- triclinic FeMg10O11 (P-1): r2SCAN+U shifted to the HSE06 gap refractive index at long wavelengths 1.74, electronic permittivity 3.02, refractive index at 589 nm 1.76, birefringence at long wavelengths 0.003, birefringence at 589 nm 0.003, Abbe number 56
- monoclinic hafnium disulfide (HfS2) (P2_1/m): r2SCAN shifted to the HSE06 gap refractive index at long wavelengths 2.89, electronic permittivity 8.38, refractive index at 589 nm 3.23, birefringence at long wavelengths 0.210, birefringence at 589 nm 0.347, onset of direct absorption at 1 per μm 2.44 eV [experiment: HfS2 (CdI2 type, P-3m1): electronic permittivity = 5.3 (in the basal plane, 298 K, infrared reflectance); HfS2 (P-3m1): refractive index = 2.49]
- monoclinic bismuth oxysulfide (Bi2O2S) (C2/c): r2SCAN shifted to the HSE06 gap refractive index at long wavelengths 2.79, electronic permittivity 7.80, refractive index at 589 nm 3.21, birefringence at long wavelengths 0.370, birefringence at 589 nm 0.768, onset of direct absorption at 1 per μm 2.24 eV
- triclinic C14H6N2O4 (P-1): r2SCAN+rVV10 shifted to the HSE06 gap refractive index at long wavelengths 2.04, electronic permittivity 4.17, refractive index at 589 nm 2.29, birefringence at long wavelengths 0.734, birefringence at 589 nm 1.110, onset of direct absorption at 1 per μm 2.49 eV